Computed values

Formula & Symmetry & Method & Result \\
\hline
Ce$_2$AmO$_6$ & P-3m1 & r2SCAN & volume 13.3 Å³/atom \\
SrYAuTe$_2$Se & Cmcm & r²SCAN+rVV10 & electrons per atom (filled shells, Y 4d) 1.9; electrons per atom (filled shells, Au 5d) 9.7; band centre from the valence band top (filled shells, Au 5d) -4.26 eV; electrons per atom (filled shells, Te 5s) 1.8; band centre from the valence band top (filled shells, Te 5s) -11.18 eV; electrons per atom (filled shells, Te 5p) 4.8 \\